DFT results

At the r2SCAN level, Lu_Ti in L12 TiRh3 (doped with 25% lutetium) shows a density of states N(E) averaged over approximately E_F ± 0.4 eV of 0.876 states/eV per atom.
According to HSE06, Zn_Al in MoSi2-type Cr2Al (1 out of 9) has a density of states N(E) averaged over approximately E_F ± 0.4 eV of 0.466 states/eV per atom.
At the PBEsol level, LaRh2Zn3 (space group P6/mmm) shows a density of states N(E) averaged over approximately E_F ± 0.4 eV of 0.540 states/eV per atom.
At the rVV10 level, Pd_Ni (11-fold site) in YNi2Zn (space group Pmma, orthorhombic) (doped with 25% palladium) shows a density of states N(E) averaged over approximately E_F ± 0.4 eV of 0.699 states/eV per atom.
According to HSE12, V_Al^0 (next to 10 Al and 2 Ni) in NiAl7 (space group Fm-3m, cubic) (cell size N_atoms = 64) (remark: doubtful) has a density of states N(E) averaged over approximately E_F ± 0.4 eV of 0.365 states/eV per atom.
At the r2SCAN level, HfZr2Fe7Co2 (space group C2, monoclinic) shows a density of states N(E) averaged over approximately E_F ± 0.4 eV of 0.667 states/eV per atom, a spin polarization around the Fermi energy of -25.82 %, a maximum spin magnetic moment on a single atom of 2.674 Bohr magnetons and a ΔH_mix relative to HfZr2Co9 (R-3m) and HfZr2Fe9 (R-3m) of -47.40 meV per atom.
At the r2SCAN+SOC level, Pt_Pd in CaPd3Au2 (space group P6/mmm, hexagonal) (doped with 16.7% platinum) shows a density of states N(E) averaged over approximately E_F ± 0.4 eV of 0.526 states/eV per atom.
According to PBEsol+SOC, MnNiSe3 (space group R-3, rhombohedral) (remark: not the ground state) has a density of states N(E) averaged over approximately E_F ± 0.4 eV of 0.775 states/eV per atom, a maximum spin magnetic moment on a single atom of 2.423 Bohr magnetons and a largest absolute orbital contribution to an atom's magnetic moment of 0.055 Bohr magnetons.
According to PBEsol, La_i^0 in La3SeS2 (space group P-3m1, trigonal) (cell size N_atoms = 24) has a density of states N(E) averaged over approximately E_F ± 0.4 eV of 0.527 states/eV per atom.
At the r2SCAN level, Y_K (site 1 of 2) in K3Ta2PbO9 (space group P-3m1, trigonal) (1 out of 6) shows a density of states N(E) averaged over approximately E_F ± 0.4 eV of 0.000 states/eV per atom.
According to SCAN, Na_i^0 in NaRuBi2O6 (space group R3, rhombohedral) (cell size N_atoms = 30) has a density of states N(E) averaged over approximately E_F ± 0.4 eV of 0.476 states/eV per atom.
At the AM05 level, a neutral Mg-on-Ag antisite in BaMg2Ag4 (space group I4/mmm) (28-atom cell) shows a density of states N(E) averaged over approximately E_F ± 0.4 eV of 0.404 states/eV per atom.
According to TASK, Y6RhTe2 (space group P31m, trigonal) has a density of states N(E) averaged over approximately E_F ± 0.4 eV of 0.809 states/eV per atom.
According to rVV10, Hf2TaS4Se2 (space group P-3m1) has a density of states N(E) averaged over approximately E_F ± 0.4 eV of 0.286 states/eV per atom.
At the HSE06 level, Nb_Cr in trichromium silicide (space group Pm-3n, cubic) (1 out of 24) shows a density of states N(E) averaged over approximately E_F ± 0.4 eV of 0.460 states/eV per atom.
According to optB88-vdW, ZrW2MoSe8 (space group Pmm2) has a density of states N(E) averaged over approximately E_F ± 0.4 eV of 0.312 states/eV per atom.
According to PBEsol, O substituting for N (next to 3 Cr and 3 Ti) in TiMo2CrN4 (space group Cm) (1 in 16) (remark: doubtful: the cells may differ in a second way, such as a distortion that only some of them made, so their differences needn't come from the stated change) has a density of states N(E) averaged over approximately E_F ± 0.4 eV of 0.466 states/eV per atom, a spin polarization around the Fermi energy of 3.96 %, a total spin moment per cell of 0.435 Bohr magnetons and a maximum spin magnetic moment on a single atom of 1.367 Bohr magnetons.
At the PBEsol level, V_Pd^0 (site 1 of 4) in Pd7In3 (space group C2/m, monoclinic) (cell size N_atoms = 30) (remark: doubtful: it relaxed to a cell whose proportions differ from the given one's by over 8%) shows a density of states N(E) averaged over approximately E_F ± 0.4 eV of 0.361 states/eV per atom.
At the r2SCAN level, a neutral Sr interstitial in SrPtAl2Si (space group I4mm) (25-atom cell) shows a density of states N(E) averaged over approximately E_F ± 0.4 eV of 0.308 states/eV per atom.
According to r2SCAN+SOC, V_La^0 (next to 12 Al, 1 La and 3 Sr) in SrLa3Al8 (space group Cm, monoclinic) (cell size N_atoms = 36) has a density of states N(E) averaged over approximately E_F ± 0.4 eV of 0.513 states/eV per atom.
At the r2SCAN level, Co2NiB (space group C2, monoclinic) shows a density of states N(E) averaged over approximately E_F ± 0.4 eV of 0.701 states/eV per atom, a spin polarization around the Fermi energy of -49.04 % and a maximum spin magnetic moment on a single atom of 1.708 Bohr magnetons.
According to r2SCAN+SOC, Pb_Al in CaAuAl (space group P4/nmm, tetragonal) (1 out of 8) has a density of states N(E) averaged over approximately E_F ± 0.4 eV of 0.417 states/eV per atom.
According to r2SCAN, Cd_Ga (site 2 of 2) in Ga3AlSb4 (space group I222, orthorhombic) (1 out of 9) has a density of states N(E) averaged over approximately E_F ± 0.4 eV of 0.361 states/eV per atom.
According to r2SCAN+rVV10, V_O^0 (next to 1 Cu and 3 Ga) in CuInGa4O8 (space group F-43m, cubic) (cell size N_atoms = 28) has a density of states N(E) averaged over approximately E_F ± 0.4 eV of 0.137 states/eV per atom, a total spin moment per cell of 0.000 Bohr magnetons and a maximum spin magnetic moment on a single atom of 0.000 Bohr magnetons.